First-principles data

1. KCu3WS4 (space group P21), gap: HSE06, wavelength: 589, thickness: 500: an independent-particle absorption spectrum (r2SCAN, shifted to HSE06's gap) calculated height of the onset of absorption above the band gap 0.96 eV, refractive index at 589 nm 2.66, birefringence at 589 nm 0.551